Calculated properties

Task: estimate the HSE06 on r²SCAN geometries result for an O atom (neighbours Ga at 2.03 Å (which has 4 O), Zn at 2.04 Å (4 O), In at 2.09 Å (6 O), Zn at 2.11 Å (4 O); 3.61 Å from the defect) at interstitial H (charge -1; as H on metal; nearest metals Zn at 1.7 Å, In at 2.1 Å, Zn at 2.9 Å, Ga at 3.0 Å and In at 3.2 Å) in amorphous InGaZnO4 (a-InGaZnO4) (remark: such values missed their lab check; a learned potential made the glass; usually not the lowest form at this charge; includes a lasting rearrangement of the glass).
Answer: ¹⁷O quadrupole coupling C_Q (eQV_zz/h) -2.46 MHz and quadrupolar asymmetry 0.49